First-principles data

AsBa$_2$Bi$_2$Ca$_2$PZn$_2$ in Cm, #8, at 6 GPa; DFT-PBEsol; atomic volume: 25.5 Å^3/atom
Mo2Co3Pt2Ni in I-4m2; DFT (r2SCAN) (remark: doubtful); atomic volume: 13.0 Å^3/atom
BaBi$_2$ in P2$_1$/m, #11; DFT (r2SCAN); atomic volume: 38.5 Å^3/atom
PbSnTe2 in P4/mmm, -1.5% biaxial strain in the (001) plane; MS-PBEl; atomic volume: 32.2 Å^3/atom
BaCaLaSrTe$_4$ in P2/m, #10; DFT (LDA); atomic volume: 33.9 Å^3/atom
I$_3$InPb in Cmcm, #63; LAK; atomic volume: 44.9 Å^3/atom
As$_4$Pt$_4$Zr$_3$ in I$\bar{4}$2m, #121; DFT (r2SCAN); atomic volume: 20.8 Å^3/atom
CoCrTe in Cmcm, #63, at 4 GPa; HSE06+D3(BJ); atomic volume: 15.8 Å^3/atom